Calculated properties

compound & symmetry & case & theory & remark & result \\
\hline
nickel(III) fluoride (NiF$_3$) & R-3 & - & DFT (r2SCAN) & - & maximum site-projected spin moment 1.609 Bohr magnetons \\
FeSeO4 & Pmn21 & - & DFT (r2SCAN) & not the ground state & maximum site-projected spin moment 3.549 Bohr magnetons \\
Al1 As1 In1 P1 & Pmm2 & V$_\text{Al}$[0] center (next to 4 As), calculated in a cell of 32 atoms & vdW-DF2 & - & maximum site-projected spin moment 0.109 Bohr magnetons \\
barium manganese tetrafluoride (BaMnF$_4$) & Cmc2$_1$ & (010) slab, slab thickness = 7.5 Å & HSEsol & not the ground state & maximum site-projected spin moment 4.379 Bohr magnetons \\
Al2 Co9 Nb1 & P4/mmm & - & hybrid DFT (HSE06) & - & maximum site-projected spin moment 2.014 Bohr magnetons \\
Co2 Fe3 Ni1 & P3m1 & (11-20) slab, slab thickness = 7.3 Å & hybrid DFT (HSE06) & not the ground state & maximum site-projected spin moment 3.366 Bohr magnetons \\
Al5 Co6 Nb1 & Cmmm & (010) slab, slab thickness = 6.1 Å & DFT (r2SCAN) & doubtful & maximum site-projected spin moment 0.960 Bohr magnetons \\
Ag1 Al1 Cr4 S8 & F-43m & - & r2SCAN+rVV10 & not the ground state & maximum site-projected spin moment 2.889 Bohr magnetons \\
sodium manganese trichloride (NaMnCl$_3$) & R-3 & (10-11) slab, slab thickness = 10.8 Å & r2SCAN+rVV10 & doubtful: the result may have an error that comes from the set-up or the analysis & maximum site-projected spin moment 4.564 Bohr magnetons \\
Fe1 Ge1 K2 Te4 & I-42m & - & MS0 & - & maximum site-projected spin moment 3.396 Bohr magnetons \\
Ca2 O3 V1 & Immm & - & DFT (r2SCAN) & - & maximum site-projected spin moment 2.335 Bohr magnetons \\
orthorhombic strontium zirconium trioxide & Pnma & Mo$_\text{Zr}$ center, Mo doping level: 12.5% & DFT-PBEsol & doubtful: differences from other cells or methods may come from unequal k-meshes, smearings or other settings & maximum site-projected spin moment 1.062 Bohr magnetons \\
Rb2NiF4 & I4/mmm & - & MS-PBEl & - & maximum site-projected spin moment 1.709 Bohr magnetons \\
SrCu2B2O6 & I4/mcm & Al substituting for B, 1 in 8 & DFT (r2SCAN) & not the ground state & maximum site-projected spin moment 0.677 Bohr magnetons \\
F6 Fe1 Fr2 K1 & Fm-3m & - & DFT-PBEsol & - & maximum site-projected spin moment 4.142 Bohr magnetons \\
Ba1 Mn1 P2 Se8 & P-3 & (10-10) slab, slab thickness = 5.3 Å & hybrid DFT (HSE06) & - & maximum site-projected spin moment 4.171 Bohr magnetons \\
Mn6 Nb3 Ta1 Ti2 & I4mm & - & DFT-PBEsol & doubtful & maximum site-projected spin moment 0.131 Bohr magnetons \\
Ge2 Li4 N6 Sr3 & C2/m & V$_\text{N}$[0] center (4-fold site), calculated in a cell of 45 atoms & hybrid DFT (HSE06) & doubtful: the result may have an error that comes from the set-up or the analysis & maximum site-projected spin moment 0.059 Bohr magnetons \\
epsilon-HFeO$_2$ & - & (100) slab, slab thickness = 8.3 Å & r2SCAN+rVV10 & - & maximum site-projected spin moment 4.173 Bohr magnetons \\
Fe3 Ir1 Si4 & R3 & Al$_\text{Si}$ center (next to 6 Fe, 1 Ir and 6 Si), 1 out of 16 & r2SCAN+rVV10 & doubtful: the cells may differ in a second way, such as a distortion that only some of them made, so their differences needn't come from the stated change & maximum site-projected spin moment 1.524 Bohr magnetons \\
Cl2 Cu3 H6 Mg1 O6 & P-3m1 & - & DFT (r2SCAN) & - & maximum site-projected spin moment 0.700 Bohr magnetons \\
Mn1 Se8 Ti4 & R-3m & Sn$_\text{Ti}$ center (site 2 of 2), 1 out of 16 & DFT (LDA) & - & maximum site-projected spin moment 4.489 Bohr magnetons \\
Co1 O2 Pt1 & R-3m & Re$_\text{Co}$ center, 1 out of 7 & DFT-PBEsol & - & maximum site-projected spin moment 1.852 Bohr magnetons \\
Ag1 Br1 Cl5 Cs1 Ru1 & P1 & - & DFT-PBEsol & - & maximum site-projected spin moment 1.192 Bohr magnetons; mixing enthalpy with respect to P312 CsAgRuCl$_6$ and P312 CsAgRuBr$_6$ -0.903 meV atom⁻¹ \\